DFT results

[r2SCAN on HSE06 geometries] wurtzite aluminum nitride, Ge-Li pair (GeAl–LiAl), charge +1, spin 1, about C1 symmetry, nucleus: Ge with 4 N at 1.82 to 1.89 Å, part of the defect, 5.01 Å from the atom with the most spin (remark: the ground state is unsure; the isotropic part lacks core polarization): a_iso(⁷³Ge) = 0.52 MHz, ⁷³Ge dipolar hyperfine constant T (A∥ = a_iso + 2T) = -0.04 MHz
[PBEsol on HSE06 geometries] rutile GeO2 (P42/mnm), Sc on Ge's site, charge 0, spin 1/2, about Cs symmetry, nucleus: Ge with 6 O at 1.81 to 1.95 Å, 1.95 Å from the atom with the most spin (remark: the isotropic part lacks core polarization): a_iso(⁷³Ge) = 5.75 MHz, ⁷³Ge dipolar hyperfine constant T (A∥ = a_iso + 2T) = 0.10 MHz
[HSE06] diamond-cubic germanium, substitutional Ag (AgGe), at the measured lattice, charge -2, spin 1/2, about Cs symmetry, nucleus: Ge with 4 Ge at 2.44 to 2.46 Å, 2.44 Å from the atom with the most spin, mean of 2 alike (remark: probably depends on the cell's size; sensitive to the k-mesh; the isotropic part lacks core polarization): a_iso(⁷³Ge) = -5.95 MHz, ⁷³Ge dipolar hyperfine constant T (A∥ = a_iso + 2T) = -1.49 MHz
[DD-PBE0 on HSE06 geometries] zinc-blende SiGe (F-43m), Y on Si's site, an ordered alloy, charge 0, spin 1/2, about Cs symmetry, nucleus: Ge with 4 Si at 2.39 to 2.42 Å, 3.19 Å from the atom with the most spin, mean of 2 alike (remark: sensitive to the k-mesh; rough, as it's sensitive to the k-mesh; the isotropic part lacks core polarization): a_iso(⁷³Ge) = -6.94 MHz, ⁷³Ge dipolar hyperfine constant T (A∥ = a_iso + 2T) = -0.78 MHz